- AsH<sub>3</sub> on Si(111) whose top Si atoms each carry one CH<sub>3</sub>, non-dissociative adsorption, θ = 0.87 nm⁻²: r²SCAN+rVV10 (remark: not checked against measurements) E<sub>ad</sub> (negative values indicate attraction to the surface) -0.15 eV
- amorphous Ta<sub>2</sub>O<sub>5</sub> with a surface OH concentration of 4.7 per nm², reaction O-H* + Zr(NMe2)4 → O-Zr(NMe2)3* + HNMe2 (first ligand exchange), 1.27 nm² supercell: r²SCAN+rVV10 (remark: not checked against measurements; one patch of a glass that a learned potential made) adsorption energy before reaction, E(adsorbed) − E(separated) -1.66 eV, E(adsorbed products) − E(separated reactants), before desorption -2.19 eV
- Ti<sub>5</sub>Si<sub>3</sub> (pentatitanium trisilicide) [No. 193], off-stoichiometric, +0.2 at.% Si: RPBE + transition-state theory with r²SCAN vibrations (remark: the same calculation in r2SCAN missed its lab check on diffusion in compounds; a lower path may exist) in-plane (basal) diffusion activation energy Q of Ti at 300 °C (net atomic transport, not tracer) 4.51 eV, log10[D_Ti (cm² s⁻¹)] for net mass transport, not tracer diffusion, at 100 °C, ⊥ c -62.2, log10[D_Ti (cm² s⁻¹)] for net mass transport, not tracer diffusion, at 300 °C, ⊥ c -40.9, log10[D_Ti (cm² s⁻¹)] for net mass transport, not tracer diffusion, at 400 °C, ⊥ c -35.0
- cubic BAs [F-43m], Ga on B's site, neutral: r2SCAN on-site IFC of Ga (isotropic) 17.6 eV/Å²
- the aqueous cleavage of the Si-N bond of Si(NH2)3-NHSiH3 (a cluster model of silicon nitride) by HF with H3PO4, 3 further explicit waters, etchant at 1 mol/L, its parts already together, associative path: PBE0-D3(BJ)/SMD//B3LYP-D4 (remark: this method missed its lab check; the change with temperature is unreliable; probably overstates the barrier, as another protonated group would leave first; ωB97M-V's Si-N barriers are far below those from measured etch rates) base-10 logarithm of the per-bond Eyring rate in s⁻¹ at 80 °C and a pre-associated etchant concentration of 1 mol L⁻¹ -1.0, base-10 logarithm of the per-bond Eyring rate in s⁻¹ at 160 °C and a pre-associated etchant concentration of 1 mol L⁻¹ 1.7
- O<sub>3</sub> on freestanding 1L-MoS<sub>2</sub>, non-dissociative adsorption, θ = 0.72 nm⁻²: r²SCAN+rVV10 (remark: at best metastable, as a reacted form is lower in r2SCAN+rVV10) surface deformation energy 0.00 eV, ΔE<sub>def</sub> of the adsorbate 0.01 eV, interaction term of the adsorption energy, with adsorbate and surface in their deformed geometries -0.28 eV, nonlocal vdW term of the adsorption energy -0.14 eV, ZPE change on adsorption 0.02 eV, highest harmonic vibrational frequency of the adsorbate 1173 cm^-1
- amorphous InGaZnO4 (cooled at 270 K/ps), O atom (bonded to 1 In, 1 Ga and 1 Zn at 1.80 to 2.15 Å), defect-free, quenched sample 3: r2SCAN (remark: such values missed their lab check; a learned potential made the glass) ¹⁷O quadrupole coupling constant (C_Q) 5.58 MHz, EFG asymmetry parameter η 0.33
- gas-phase reaction Al(CH3CH(CH3)O)(N(CH3)2)2 → Al(N(CH3)2)2(CH3CHO) + CH3: a collision-limit estimate on PBE0-D3(BJ) with Lindemann falloff (remark: not checked against measurements) upper-limit log10 k (k in s⁻¹) at 300 °C with 100 Pa of N<sub>2</sub> as bath gas -11.7